compound  symmetry  method  remark  result
SrMgBiH  P3m1  r2SCAN meta-GGA  -  cell volume per atom 25 Å^3/atom
Ba₂PtIrN₂  P4₂/mnm  r2SCAN meta-GGA  the magnetic order is undecided  largest atomic magnetic moment 0.09 Bohr magnetons; net magnetization 0.02 T; magnitude of the spin polarisation of the Fermi-level density of states 5 %; min(E_non-FM) − EFM 2 meV per magnetic atom